Calculated properties

At the r²SCAN level, an O atom (bonded to 2 Ga and 1 Zn; 3.80 Å from the defect) at an O vacancy holding two H (charge +2; as one H on metal and a hydroxyl; the missing O was bonded to 2 In and 2 Zn; nearest metals In at 1.9 Å, In at 2.1 Å, Zn at 2.4 Å, Zn at 3.1 Å and Ga at 3.6 Å) in amorphous InGaZnO4 of low density (5.53 g/cm³) (remark: not checked against measurements; a learned potential made the glass; without the cell's charged background, about 0.2 eV higher per unit of positive charge; with the core hole its sign may differ) shows a ΔE_B(O 1s, initial state) with respect to the pristine-film O average of 0.29 eV and a change in the atom's initial-state O 1s binding energy on introducing the defect of -0.05 eV.
At the PBE0-D3(BJ)//ωB97X-D3(BJ) level, the reactant complex of the gas-phase ligand exchange MoO2Cl2 + Al(N(CH3)2)3 → MoO2(N(CH3)2)Cl + Al(N(CH3)2)2Cl (total electron spin 0) (remark: not checked against measurements) shows a H_rel (298 K, separated reactants as zero) of -134.5 kJ/mol.
According to ωB97M-V//r2SCAN+rVV10, ZnMe2 adsorbed on fluorinated monoclinic HfO2(-111), with 18.3 F per nm² (0.76 intact molecules per nm²) (remark: not checked against measurements; the surface is metastable, as it has a lower form) has an adsorption energy, defined as E(adsorbate/surface) − E(surface) − E(free adsorbate) of -0.46 eV.
According to r2SCAN+rVV10, tetragonal P42/nmc HfO₂ with Y substituting 3.12% of the cation sites and F substituting 1.56% of the anion sites (stress-free, Hf₃₁YO₆₃F SQS supercell, one configuration) has an effective coordination number of F of 3.2 and an average bond length of F of 2.244 Å.
According to r²SCAN, a Si atom occupying an Al lattice site paired with a vacancy on the Al sublattice in α-aluminum oxide (space group R3̄c, no. 167) (defect charge of -2) has a QTAIM charge of a single Al atom 5.5 Å away from the defect centre of 2.52 e and a QTAIM charge of a single Al atom 5.9 Å away from the defect centre of 2.50 e.
According to rev-vdW-DF2//r2SCAN+rVV10, the reaction [C4H9O3P]H* + MoCl5 → [C4H9O3P]MoCl4* + HCl at a full inhibitor layer of butylphosphonic acid (bound by BuPO3H2 + OH* → PC4H10O3* + H2O; 5.6 per nm²), less one molecule per cell, on Cu2O(100) with 5.6 bridging OH per nm² (a model of copper's native oxide) (1.43 nm² cell) (remark: not checked against measurements; from a constrained structure, not a true saddle; its electronic state is in doubt; the adsorbed precursor is ionized, so this holds only at about one per cell; the reference layer relaxed to a lower form; the true top may be higher) has a reaction barrier from the adsorbed state of 2.20 eV.
According to PBEsol on rescaled r2SCAN geometries, a freestanding NW (wire axis ∥ [100], D = 0.59 nm) of titanium monosilicide (TiSi) (space group Pnma, no. 62) (12-atom Ti₆Si₆ repeat unit, axial transport at 300 K) (remark: not checked against measurements; partly reconstructed from the ideal cut) has a Sharvin conductance at a Fermi-level offset of -0.2 eV of 0.713 G₀, a Sharvin conductance at a Fermi-level offset of -0.1 eV of 0.861 G₀, a Sharvin conductance at a Fermi-level offset of +0.1 eV of 0.481 G₀ and a Sharvin conductance at a Fermi-level offset of +0.2 eV of 0.556 G₀.
At the r2SCAN+rVV10 level, ZrO₂ (polar orthorhombic Pca2₁) doped with Lu on 6.25% of the cation sublattice and charge-balanced by vacancies on 1.56% of O sites ((001) film, biaxial strain ε = 0%, one quasi-random cation arrangement in a Zr₃₀Lu₂O₆₃ cell) (remark: not checked against measurements) shows a lattice parameter a of 5.274 Å, a lattice parameter b of 5.071 Å and a cell parameter c of 5.106 Å.